Simulation summary

With PBE, we obtain for trigonal CoNi₃Si₂ [P-3m1, No. 164] a mean atomic volume of 11 Å^3/atom. Calculations on Sn2S3Se [P3m1] with PBEsol+D3 yield a computed direct band gap of 1.019 eV. Calculations on monoclinic SbP₄TaO₁₀ [Pc, No. 7] with r2SCAN+D3(BJ)-ATM yield an electron effective mass m* of 2.03 m_0. Calculations on rhombohedral ordered Cd₀.₅Hg₀.₅Se [R3m, No. 160] with PET-MAD-S 1.6 (machine-learned potential) yield a ΔE relative to P3m1 of -0.60 meV atom⁻¹.